When the (110) surface of WMoN in I41md (6.0 Å film) is calculated with DFT (PBEsol), the surface energy is 3.05 J/m².
When ordered Sc₀.₇₅Al₀.₂₅N in C2/m, monoclinic is calculated with PET-OMAD-S (machine-learned potential), the volume is 10.5 Å³ per atom.
When a boron dopant on a carbon site (BC) (site 1 of 2) in 4H-SiC (sublattice concentration 1/16) is calculated with DFT (PBEsol) (remark: doubtful), the substitution energy is 2.09 eV.
We ran DFT (PBEsol) on MoGeSi(110) surface in I4mm, tetragonal (thickness t = 4.6 Å) and found that its density of states within about 0.2 eV of the Fermi level is 0.755 states/eV per atom.